First-principles data

Task: estimate the HSE06 result for orthorhombic Cl₆Li₂Re (Pnnm).
Answer: calculated minimum vertical gap between the valence and conduction bands 3.05 eV

Task: estimate the HSE06 result for triclinic S₃Sb₂ (P1̄).
Answer: calculated minimum vertical gap between the valence and conduction bands 2.75 eV, calculated E_g^SOC 2.41 eV and calculated lowest direct energy gap with spin–orbit effects 2.71 eV
As measured, S3Sb2 (Pnma) has a smallest direct gap of 1.72 eV (single crystal, direct, optical absorption) and a band gap of 1.63 eV (300 K, direct).

Q: What does HSE06 give for trigonal Cl₆CsLiPu (P3̄1c)?
A: The calculated minimum vertical gap between the valence and conduction bands is 2.94 eV.

Task: estimate the HSE06 result for triclinic C₁₅H₁₁NO₃S (P1̄).
Answer: calculated minimum vertical gap between the valence and conduction bands 3.14 eV and calculated E_g^SOC 3.05 eV